First-principles data

Al (fcc) sigma-9 (221)[1-10] symmetric tilt boundary containing Bi, one solute atom per 0.96 nm² by r2SCAN (remark: this method missed its lab check) => segregation energy at the preferred site with respect to the substitutional position in bulk Al (negative = exothermic) -0.85 eV